Computed values

## titanium telluride (TiTe) (No. 194)
DFT (r2SCAN) results
remark: the magnetic order is undecided
net magnetic moment μ: 0.00 μB/atom

## intermetallic ZrTaOs (No. 129)
DFT (r2SCAN) results
net magnetic moment μ: 0.00 μB/atom

## copper zinc zirconium telluride (CuZnZrTe3) (No. 12)
r2SCAN+rVV10 results
net magnetic moment μ: 0.00 μB/atom

## intermetallic Ta3Pd (No. 223)
DFT (r2SCAN) results
net magnetic moment μ: 0.00 μB/atom

## lutetium palladium germanide (LuPd2Ge) (No. 62)
DFT (r2SCAN) results
net magnetic moment μ: 0.00 μB/atom

## rubidium thallium selenide (Rb5TlSe4) (No. 59)
r2SCAN+rVV10 results
net magnetic moment μ: 0.00 μB/atom

## intermetallic LiCa2Cu2 (No. 65)
r2SCAN+rVV10 results
net magnetic moment μ: 0.00 μB/atom

## praseodymium manganese nitride (Pr2MnN3) (No. 71)
r2SCAN+rVV10 results
remark: 4f moments left out
net magnetic moment μ: 0.00 μB/atom

## MgIn2GeN4 (No. 7)
r2SCAN+rVV10 results
net magnetic moment μ: 0.00 μB/atom

## silver cadmium fluoride (AgCdF6) (No. 2)
r2SCAN+rVV10 results
net magnetic moment μ: 0.00 μB/atom

## ZrCuSiAs-type LaZnAsO (P4/nmm)
hybrid DFT (HSE06) results
net magnetic moment μ: 0.00 μB/atom

## CsTbCdTe3 (Cmcm)
r2SCAN+rVV10 results
remark: 4f moments left out
net magnetic moment μ: 0.00 μB/atom